Calculated properties

Q: What does RPBE//r²SCAN+rVV10 give for the reaction O-H* + Mo(NtBu)2(NMe2)2 → O-Mo(NtBu)2(NMe2)* + HNMe2 (first ligand exchange) on hydroxylated alpha-Al<sub>2</sub>O<sub>3</sub> (0001) surface with 15.3 bridging OH groups per square nanometre (1.37 nm² simulation cell) (remark: not checked against measurements; includes a rearrangement after desorption; other bonds change too)?
A: The desorption energy of the gaseous product is -1.71 eV.

Q: What does rev-vdW-DF2//r²SCAN+rVV10 give for the etch step *HfF5 + *O + HF(g) + HF(g) → *HfF5-F + *O-H + HF(g) (HF splitting its H-F bond over HfF5 and O, with a second HF as the proton's relay) on amorphous-phase HfO<sub>2</sub>, θ(F) = 6.7 nm⁻² (at a site where one Hf atom starts bonded to F at 1.89, F at 2.06, F at 2.09, F at 2.15, F at 2.16, O at 1.96 Å, 1.19 nm² cell) (remark: not checked against measurements; a better way to the gas may need less; one patch of a glass that a learned potential made; one site of one small amorphous model; the surface is metastable, as it has a lower form)?
A: The desorption energy of the gaseous product is 0.87 eV.

Task: estimate the r²SCAN+rVV10 result for the etch step *Ga + *NH2 + HF(g) → *Ga-F + NH3(g) (HF turning NH2 into NH3; once the site has reacted with 2 HF) on bare GaN(10-10) (0.99 nm² cell) (remark: not checked against measurements; a better way to the gas may need less).
Answer: desorption energy of the gaseous product 2.00 eV

Task: estimate the RPBE//r²SCAN+rVV10 result for the etch step (*N)2SiF2 + HF(g) + MeOH(g) → (*N)SiF3 + *NH + CH3OH(g) (HF breaking the Si-N back bond, with MeOH as the proton's relay; once the site has reacted with 1 HF; the site also has a dative bond to *NH2) on β-Si<sub>3</sub>N<sub>4</sub>(0001) with surface group densities of 6.0 nm⁻² for NH<sub>2</sub> and 6.0 nm⁻² for NH (lateral cell size: 1.50 nm²) (remark: not checked against measurements; a better way to the gas may need less).
Answer: desorption energy of the gaseous product 0.07 eV